[LDA] Mg2ZrRh (I4/mmm, #139): DOS within ~0.2 eV of E_F = 0.562 states/eV per atom
[HSE] AuAgSn2 (P21/m, #11): DOS within ~0.2 eV of E_F = 0.368 states/eV per atom